non-crystalline SiO2 with 4.1 surface OH groups per square nanometer, reaction O-[C3H9Si]* + Ru(EtCp)2 → O-Ru(EtCp)* + [C3H9Si]EtCp (Ru(EtCp)2 = bis(ethylcyclopentadienyl)ruthenium) at a full inhibitor layer of (dimethylamino)trimethylsilane (bound by SiMe3(NMe2) + H* → SiC3H9* + C2H7N; 2.8 per nm²), less one molecule per cell,, simulation cell cross-section 1.45 nm²
functional: ωB97M-V//r2SCAN+rVV10
remark: not checked against measurements; one patch of a glass that a learned potential made; the slab has a lower form
reaction energy (from the separated reactants to the adsorbed products): 2.75 eV